Crystal & Functional & Remark & Result \\
\hline
a-HfO$_{2}$-Al$_{2}$O$_{3}$-TiO$_{2}$ (molar ratio 82:12.4:5.6) & r2SCAN+rVV10 & a learned potential made the glass & density 8.209 g/cm³; Young's modulus 156 GPa; mean coordination of the cations 6.00; mean bond length 2.048 Å; formation energy -3.61 eV/atom \\
a-ZnO-Ga$_{2}$O$_{3}$ (molar ratio 78.8:21.2) & r2SCAN+rVV10 & a learned potential made the glass & density 5.350 g/cm³; Young's modulus 94.0 GPa; mean coordination of the cations 4.21; mean bond length 1.944 Å; formation energy -1.72 eV/atom \\
a-SnO$_{2}$-Al$_{2}$O$_{3}$-SiO$_{2}$-ZnO (molar ratio 54.2:13:22.6:10.2) & r2SCAN+rVV10 & a learned potential made the glass & density 5.006 g/cm³; Young's modulus 113 GPa; mean coordination of the cations 5.06; mean bond length 1.940 Å; formation energy -2.26 eV/atom \\
amorphous Co57Zr17Ta14Mo12 & r2SCAN & a learned potential made the glass & density 10.02 g/cm³; mean coordination 12.4; mean bond length 2.731 Å; formation energy 0.0341 eV/atom \\
a-ZrO$_{2}$-La$_{2}$O$_{3}$-Nb$_{2}$O$_{5}$ (molar ratio 73.4:15.8:10.8) & r2SCAN+rVV10 & a learned potential made the glass & density 5.677 g/cm³; Young's modulus 111 GPa; mean coordination of the cations 6.68; mean bond length 2.220 Å; formation energy -3.57 eV/atom \\
amorphous Ta59Al18Zr18Si5 oxide & r2SCAN+rVV10 & a learned potential made the glass & density 6.450 g/cm³; Young's modulus 95.5 GPa; mean coordination of the cations 5.49; mean bond length 1.960 Å; formation energy -3.15 eV/atom \\
Fe$_{63}$P$_{20}$Si$_{17}$ metallic glass & r2SCAN & a learned potential made the glass & density 6.560 g/cm³; mean coordination 11.5; mean bond length 2.531 Å; formation energy -0.139 eV/atom \\
a-Al$_{2}$O$_{3}$-BaO-ZrO$_{2}$-SiO$_{2}$ (molar ratio 24.2:31.1:24.8:19.9) & r2SCAN+rVV10 & a learned potential made the glass & density 4.128 g/cm³; Young's modulus 77.5 GPa; mean coordination of the cations 5.36; mean bond length 2.199 Å; formation energy -3.31 eV/atom \\
a-HfO$_{2}$-Y$_{2}$O$_{3}$-SiO$_{2}$ (molar ratio 71.5:21.2:7.3) & r2SCAN+rVV10 & a learned potential made the glass & density 7.632 g/cm³; Young's modulus 124 GPa; mean coordination of the cations 6.28; mean bond length 2.159 Å; formation energy -3.75 eV/atom \\
a-Te$_{69}$Sb$_{31}$ & r2SCAN+rVV10 & a learned potential made the glass & density 5.862 g/cm³; Young's modulus 20.6 GPa; mean coordination 2.63; mean bond length 2.901 Å; formation energy 0.0253 eV/atom \\
a-Se$_{76}$Sn$_{13}$Sb$_{6}$Ge$_{5}$ & r2SCAN+rVV10 & a learned potential made the glass & density 4.736 g/cm³; Young's modulus 17.8 GPa; mean coordination 2.50; mean bond length 2.502 Å; formation energy -0.144 eV/atom \\
a-SiO$_{2}$-Al$_{2}$O$_{3}$-TiO$_{2}$-B$_{2}$O$_{3}$ (molar ratio 50.3:19.5:23.9:6.3) & r2SCAN+rVV10 & a learned potential made the glass & density 2.721 g/cm³; Young's modulus 82.0 GPa; mean coordination of the cations 4.18; mean bond length 1.715 Å; formation energy -3.03 eV/atom \\
a-ZnO-In$_{2}$O$_{3}$-Ga$_{2}$O$_{3}$-SiO$_{2}$ (molar ratio 55.4:24.3:10.8:9.5) & r2SCAN+rVV10 & a learned potential made the glass & density 5.847 g/cm³; Young's modulus 107 GPa; mean coordination of the cations 4.80; mean bond length 2.028 Å; formation energy -1.84 eV/atom \\
a-S$_{51}$Se$_{40}$Sb$_{9}$ & r2SCAN+rVV10 & a learned potential made the glass & density 3.355 g/cm³; Young's modulus 10.7 GPa; mean bond length 2.294 Å; formation energy 0.0586 eV/atom \\
amorphous Ge13Te55Se32 & r2SCAN+rVV10 & a learned potential made the glass & density 5.103 g/cm³; Young's modulus 16.6 GPa; mean coordination 2.36; mean bond length 2.601 Å; formation energy 0.00380 eV/atom \\
a-HfO$_{2}$-ZrO$_{2}$-Al$_{2}$O$_{3}$-La$_{2}$O$_{3}$ (molar ratio 60:28.9:8.3:2.8) & r2SCAN+rVV10 & a learned potential made the glass & density 7.458 g/cm³; Young's modulus 144 GPa; mean coordination of the cations 6.17; mean bond length 2.101 Å; formation energy -3.64 eV/atom \\
a-SnO$_{2}$-ZrO$_{2}$-ZnO (molar ratio 64:30:6) & r2SCAN+rVV10 & a learned potential made the glass & density 6.110 g/cm³; Young's modulus 126 GPa; mean coordination of the cations 5.95; mean bond length 2.088 Å; formation energy -2.30 eV/atom \\
amorphous Ta59Y22Al19 oxide & r2SCAN+rVV10 & a learned potential made the glass & density 6.715 g/cm³; Young's modulus 102 GPa; mean coordination of the cations 5.74; mean bond length 2.028 Å; formation energy -3.24 eV/atom \\
a-Al$_{2}$O$_{3}$-HfO$_{2}$-TiO$_{2}$-MgO (molar ratio 29.9:27.3:23.4:19.5) & r2SCAN+rVV10 & a learned potential made the glass & density 5.047 g/cm³; Young's modulus 150 GPa; mean coordination of the cations 5.33; mean bond length 1.952 Å; formation energy -3.33 eV/atom \\
a-S$_{41.5}$As$_{24}$Sb$_{23}$Ge$_{11.5}$ & a learned potential & - & density 4.051 g/cm³; number density 36.06 atoms/nm³; mean coordination 2.737 \\
a-Te$_{49.8}$Ge$_{40}$Se$_{10.2}$ & a learned potential & - & density 5.197 g/cm³; number density 31.09 atoms/nm³; mean coordination 2.902 \\
a-Al$_{2}$O$_{3}$-Li$_{2}$O-SiO$_{2}$ (molar ratio 64.5:22.4:13.1) & r2SCAN+rVV10 & a learned potential made the glass & density 2.793 g/cm³; Young's modulus 120 GPa; mean coordination of the cations 4.22; mean bond length 1.824 Å; formation energy -3.06 eV/atom \\
a-Si$_{0.7}$Zr$_{0.16}$Mg$_{0.14}$O$_{0.43}$N$_{0.95}$ & r2SCAN+rVV10 & a learned potential made the glass & density 3.328 g/cm³; Young's modulus 157 GPa; mean coordination of the cations 4.33; mean bond length 1.859 Å; formation energy -1.72 eV/atom \\
amorphous Sb24Te76 & r2SCAN+rVV10 & a learned potential made the glass & density 5.880 g/cm³; Young's modulus 20.4 GPa; formation energy 0.0504 eV/atom \\
Ta$_{56}$Ni$_{24}$Al$_{20}$ metallic glass & r2SCAN & a learned potential made the glass & density 12.68 g/cm³; mean coordination 12.4; mean bond length 2.830 Å; formation energy -0.115 eV/atom \\
a-As$_{42}$Te$_{40}$Ge$_{18}$ & r2SCAN+rVV10 & a learned potential made the glass & density 5.163 g/cm³; Young's modulus 23.8 GPa; mean coordination 2.80; mean bond length 2.580 Å; formation energy 0.0829 eV/atom \\
amorphous Sb31Ge23P7Se39 & r2SCAN+rVV10 & a learned potential made the glass & density 5.182 g/cm³; Young's modulus 29.4 GPa; mean coordination 2.95; mean bond length 2.589 Å; formation energy -0.0515 eV/atom \\
a-Al$_{2}$O$_{3}$-SiO$_{2}$-BaO (molar ratio 40.8:49.3:9.9) & r2SCAN+rVV10 & a learned potential made the glass & density 2.987 g/cm³; Young's modulus 93.3 GPa; mean coordination of the cations 4.49; mean bond length 1.872 Å; formation energy -3.12 eV/atom \\
a-Se$_{54}$As$_{27}$In$_{19}$ & r2SCAN+rVV10 & a learned potential made the glass & density 4.987 g/cm³; Young's modulus 24.7 GPa; mean coordination 3.09; mean bond length 2.581 Å; formation energy -0.275 eV/atom \\
a-Sc$_{2}$O$_{3}$-HfO$_{2}$-Al$_{2}$O$_{3}$ (molar ratio 36:56.1:7.9) & r2SCAN+rVV10 & a learned potential made the glass & density 6.372 g/cm³; Young's modulus 153 GPa; mean coordination of the cations 6.06; mean bond length 2.087 Å; formation energy -3.72 eV/atom \\
a-Ge$_{31}$Te$_{28}$Se$_{22}$Sb$_{19}$ & r2SCAN+rVV10 & a learned potential made the glass & density 5.358 g/cm³; Young's modulus 25.9 GPa; mean coordination 2.85; mean bond length 2.662 Å; formation energy -0.0291 eV/atom \\
a-As$_{30}$Ge$_{20}$Te$_{50}$ & a learned potential & - & density 5.144 g/cm³; number density 30.73 atoms/nm³; mean coordination 2.771 \\